DFT results

## a-Si0.6Zr0.4O1.22N0.52 in contact with 4H-SiC
r2SCAN with hybrid band edges results
remark: a learned potential made the glass; this method failed a lab check: barrier for electrons
CBO (Si0.6Zr0.4O1.22N0.52 minus 4H-SiC): 0.852 eV

## Fm-3m MgO(100) on Fm-3m ScN(100)
r2SCAN+rVV10 results
W_sep: 0.523 J/m^2
minimum distance across the interface d_min: 2.45 Å
interfacial dipole energy: -0.359 eV